Computed values

Crystal  Space group  System  Theory  Result  expt.
Pd<sub>2</sub>BaGe<sub>2</sub>  I4/mmm, no. 139  wavelength: 633, thickness: 10  PBEsol  a* minus b* in the CIE L*a*b* colour space -13  -
BiTlGe<sub>2</sub>Se<sub>6</sub>  P1, no. 1  -  r2SCAN+rVV10  total (electronic + ionic) dielectric constant 17.8  -
ScAuGe<sub>2</sub>Se<sub>4</sub>  I4/mmm, no. 139  -  r2SCAN+rVV10  E<sub>f</sub> -0.59 eV atom⁻¹  -
CdS<sub>2</sub>C<sub>2</sub>N<sub>2</sub>  Pm, no. 6  -  r2SCAN  E<sub>f</sub> 0.11 eV atom⁻¹  CdS2C2N2 (phase not stated): formation enthalpy 12.43 kcal/mol (298 K)
chalcopyrite CdSiAs<sub>2</sub>  -  -  an optimally tuned hybrid (PBE-based)  tuned short-range Fock exchange fraction α 25.3 %; spatial spread of the Wannier orbital on which the hybrid functional is tuned 3.58 Å²  -
HgBiSbS<sub>4</sub>  Cm, no. 8  -  r2SCAN+rVV10  E<sub>f</sub> -0.30 eV atom⁻¹  -
Zr<sub>2</sub>CeO<sub>6</sub>  Pca2<sub>1</sub>, no. 29  -  PBEsol  total magnetic moment per atom 0.00 Bohr magnetons per atom  -
GeSi  Pmma, no. 51  -  HSE06  theoretical E<sub>g</sub>^dir 0.98 eV  -